Calculated properties

With DFT-r2SCAN, we obtain for an In atom (bonded to 6 O; to 5 O without the defect; 3.79 Å from the defect) at an O vacancy holding two H (charge 0; as two H on metals; the missing O was bonded to 2 Ga and 1 Zn; nearest metals Ga at 1.9 Å, Zn at 2.1 Å, Ga at 2.2 Å, In at 3.4 Å and Ga at 3.7 Å) in a-InGaZnO4 at a low density of 5.24 g/cm³ (remark: not checked against measurements; a learned potential made the glass; with the core hole its sign may differ) an initial-state In 1s core-level binding energy shift relative to the In average in the defect-free film of 0.04 eV and an In 1s binding energy shift in the initial-state approximation, relative to the same atom without the defect of -0.01 eV.